Crystal & System & Theory & Remark & Result \\
\hline
atomic O on the Si-terminated C49-TiSi2(021) surface & axes a < c < b, the most weakly bound atom of an adsorbed layer of 9.8 O atoms/nm² (8 per cell), with the others left on the surface, most stable site & rev-vdW-DF2 & the real surface would probably be partly covered by its own adatoms; the layer reconstructs the surface, and other reconstructions may be lower & perpendicular height of oxygen measured from the outermost atoms of the clean surface 0.16 Å; d_min(O–Si) 1.72 Å; d_min(O–Ti) 1.92 Å; minimum separation between this O and the remaining O adatoms 2.79 Å; net Bader charge of O -1.39 e \\
TS geometry for migration of atomic oxygen into the NiSi(010) surface terminated by both Ni and Si & axes b < a < c, the most weakly bound atom of an adsorbed layer of 10.4 O atoms/nm² (6 per cell), with the others left on the surface, between its most stable site up to 2.15 Å deep and that 2.15 to 4.3 Å deep & rev-vdW-DF2 & - & perpendicular height of oxygen measured from the outermost atoms of the clean surface -1.98 Å; d_min(O–Si) 1.68 Å; d_min(O–Ni) 1.88 Å; minimum separation between this O and the remaining O adatoms 3.26 Å; net Bader charge of O -1.36 e \\
atomic O on the Si/Ti-terminated TiSi(210) surface & axes b < c < a, the most weakly bound atom of an adsorbed layer of 10.3 O atoms/nm² (10 per cell), with the others left on the surface, most stable site & rev-vdW-DF2 & - & perpendicular height of oxygen measured from the outermost atoms of the clean surface 0.29 Å; d_min(O–Si) 1.72 Å; d_min(O–Ti) 1.97 Å; minimum separation between this O and the remaining O adatoms 2.64 Å; net Bader charge of O -1.40 e \\
subsurface interstitial O under the stepped Ir(211) surface & the most weakly bound atom of an adsorbed layer of 5.5 O atoms/nm² (4 per cell), with the others left on the surface, most stable site up to 2.15 Å deep & rev-vdW-DF2 & - & perpendicular height of oxygen measured from the outermost atoms of the clean surface -0.46 Å; d_min(O–Ir) 2.00 Å; interatomic distance between O and the closest other O 2.31 Å; minimum separation between this O and the remaining O adatoms 2.31 Å; net Bader charge of O -0.86 e \\
atomic O on the Mo/Si-terminated tetragonal MoSi2(110) surface & least tightly bound of 3 adsorbed O per cell (5.6 per nm²), on its energetically most favorable site, with the others kept on the surface & rev-vdW-DF2 & - & perpendicular height of oxygen measured from the outermost atoms of the clean surface 1.03 Å; d_min(O–Si) 1.74 Å; d_min(O–Mo) 2.12 Å; minimum separation between this O and the remaining O adatoms 2.65 Å; net Bader charge of O -1.51 e \\